Simulation summary

compound & space group & method & energy of formation [eV/atom] \\
\hline
W2TiTe6 & P-6m2 & rVV10 & -0.14 \\